Calculations on In7Te10 (space group R32) with r2SCAN yield a ΔHf of -0.5 eV per atom.